PtAgBi2 (P-3m1) by r2SCAN+SOC => volume 25 Å^3/atom
Ba2SrRu3O9 (R-3m) by r²SCAN => volume 13 Å^3/atom
La2RhFeSi4 (Pm) by MACE-MPA-0 (machine-learned potential) => volume 19 Å^3/atom
GaInTeS (Ima2, No. 46) by optB88-vdW => volume 28 Å^3/atom
Cs2CdSnTe4 (I-42m) by GGA-PBEsol => volume 38 Å^3/atom
PdAuCu4Al6 (I4/mmm) by r²SCAN => volume 14 Å^3/atom
IrAgRu10Mo2W2 (Imm2, No. 44) by SevenNet-0 (machine-learned potential) => volume 15 Å^3/atom
Rb5CuBi2 (R-3m) by HSE => volume 43 Å^3/atom
Pd5NiTi2 (I4/mmm, No. 139) by EAM (force field) => volume 15 Å^3/atom
YPdGe2 (Cmcm) by GGA-PBEsol => volume 19 Å^3/atom
IrCo3La2 (R-3m, No. 166) by GGA-PBEsol => volume 16 Å^3/atom
Ti6CrMn3Ir2 (Amm2) by r²SCAN => volume 14 Å^3/atom